formula	symmetry	system	theory	remark	net spin moment of the cell [μB]	largest spin moment on one atom [μB]
GaN₆Sc₅	P3̄m1, trigonal	carbon substituting for nitrogen (C_N) (site 3 of 3), 16.7% C	HSE06	doubtful	0.200	0.094
BrSSb	Pnma, orthorhombic	neutral bromine vacancy defect (v_Br), 24-atom cell	PBE+D3(BJ)	doubtful	0.332	0.041
NaYC2O6	C2	Ga substituting for C, 1 in 6	LDA	-	1	0.533
GeN₈Si₅	Pm, monoclinic	neutral nitrogen vacancy defect (v_N) (site 6 of 8), 28-atom cell	AM05	doubtful	0.001	0.000
monoclinic Ga₂Se₃	-	neutral gallium vacancy defect (v_Ga) (site 2 of 2), 30-atom cell	PBEsol	-	0.972	0.140
YSc3AlN5	R3m	neutral N interstitial, 30-atom cell	AM05	doubtful	0.043	0.014
parascandolaite (F₃KMg)	-	neutral lithium interstitial (Liᵢ), 40-atom cell	r²SCAN+rVV10	doubtful	0.407	0.005
KLaO₆Ti₂	P4/mmm, tetragonal	antimony substituting for titanium (Sb_Ti), 12.5% Sb	PBEsol	doubtful	0.450	0.091